First-principles data

Task: estimate the GGA-PBEsol result for the band of the umbrella of CH3 bonded to C (one mode per cell) at the reacting site after the step (O)2Hf(NEtMe)2* + H2O → (O)2Hf(NEtMe)(OH)* + HNEtMe (earlier: Hf(NEtMe)4 binds at O-H and loses NEtMe as HNEtMe, then the grafted group loses NEtMe as HNEtMe to another O-H) on amorphous SiO2 with 4.1 OH/nm² (cell area 1.5 nm²) (remark: not checked against measurements; one small patch, and a learned potential made the glass; the product may have lower forms).
Answer: IR band intensity per simulation cell (electric field along the surface normal) 7.0 km/mol